{"formula": "a free-standing (100) film of 8 cation layers cut from tetragonal (P42/nmc) ZrO2", "case": "indexed on a 3.6 × 3.6 × 5.2 Å cell, at -1.5% biaxial strain, bare", "xc": "one-shot HSE06 on r2SCAN+rVV10 orbitals and geometries", "remark": "not checked against measurements; the film left that phase as it relaxed, and what it became depends on the search; the k-mesh can miss a band edge", "ionisation energy (mean of both faces) [eV]": 6.61, "electron affinity (mean of both faces) [eV]": 1.55, "computed band gap (counting any surface states) [eV]": 5.06}
{"formula": "Pca2_1 Hf0.5Zr0.5O2 (111) slab in vacuum (3 cation layers)", "case": "polar axis [001], Hf planes alternating with Zr planes, adsorbed F⁻ (positive face) and F on O sites (negative face), each at a coverage of 1 per 45 Å²", "xc": "one-shot HSE06 on r2SCAN+rVV10 orbitals and geometries", "remark": "this method missed its lab check; the k-mesh can miss a band edge", "ionisation energy (from the bulk band edge, polarization's positive face) [eV]": 8.43, "ionisation energy (from the bulk band edge, polarization's negative face) [eV]": 8.05}
{"formula": "unsupported (001) nanosheet comprising 8 cationic layers of m-HfO2 (P21/c)", "case": "bare surfaces", "xc": "HSE06 on r2SCAN+rVV10 geometries", "remark": "this method missed its lab check; the k-mesh can miss a band edge", "ionisation energy (from the bulk band edge, mean of both faces) [eV]": 8.47}